First-principles data

Compound; Symmetry; System; Method; Remark; Net magnetic moment [μB/atom]
TiMn4Mo5; P4/mmm; -; DFT-PBEsol; -; 0.1
Mn2IrRu2PtAl2; P-4m2; -; DFT-HSE06; -; 1.0
CrIr3; P6_3/mmc; +1.5% strain applied along the [0001] axis; DFT (LDA); -; 0.0
trirutile nickel tantalate; -; -; rMGGAC; -; 0.2
Ba2MnPtN; P4/mmm; pressurized to 4 GPa; DFT (LDA); -; 0.0
Ba3Fe3Si2TaO14; P321; 120° magnetically ordered state; PBEsol+U; -; 0.0
TlNiAlF6; P312; +1.2% biaxial strain parallel to (0001); DFT-PBEsol; -; 0.2
Ta5WCo4; P4/mmm; at the lattice parameters of Ta5WMo4; HISS; -; 0.7
Nb2WCo5Ni4; Pmm2; -; vdW-DF-C09; -; 0.0
Fe13Ge3; Pm-3m; -; MS1; -; 1.7
C4H12Br4CuN2; C2/c; pressurized to 3 GPa; r2SCAN+D3(BJ); -; 0.0
Sr2Cu2Cr2TeS5; Pm; -; HSEsol; -; 0.5
LaFe3Ge2; P6_3/mmc; in the ferromagnetic phase; DFT-PBEsol; -; 0.7
Sr3TiFe2O9; P4/mmm; +0.8% uniaxial strain along [110]; DFT-PBEsol; -; 0.4
vanadium(IV) selenide; P-3m1; AFM, alternating (10-11) planes; vdW-DF-C09; doubtful; 0.0
Hf2FeIr3; Cmmm; -; DFT-PBEsol; -; 0.3
SrCu2AsF8; P-1; -; TM; -; 0.1
CoPd4In3; P2/m; +0.8% biaxial strain parallel to (001); HSE12; -; 0.0
VSn3Se8; P-3m1; -; r2SCAN+D3(BJ); -; 0.1
Cr3GaC2; P6_3/mmc; +0.5% strain applied along the [11-20] axis; HSEsol; -; 1.0
LiCrO2; C2/m; +1.5% biaxial strain in the (001) plane; LDA+U; -; 0.0
ErZnSn; P6_3/mmc; -; PBEsol+U; -; 1.0
V2Pd3Pt3; Pmmm; at the lattice parameters of Nb2Pd3Pt3; DFT-r2SCAN; -; 0.3
rhombohedral vanadium trioxide; -; -; DFT-HSE06; -; 0.8
Y2MnPt9; I4/mmm; -; DFT-r2SCAN; not the ground state; 0.4
MoMnAs; P4/nmm; -3% strain applied along the [100] axis; DFT-PBEsol; -; 0.0
TaCo2; Fd-3m; -; DFT-r2SCAN; -; 1.0
UFe4Si4; I4/m; -; DFT-r2SCAN; not the ground state; 0.2
DyNiSb; F-43m; -; DFT-PBEsol; -; 1.6
Ir7Co; I4/mmm; -; DFT-r2SCAN; -; 0.0
BiCrCl6; C2; -; DD-RSH-CAM; -; 0.4
Y2Ni3MnGe4; P-4m2; -2.4% biaxial strain parallel to (001); DFT-r2SCAN; -; 0.4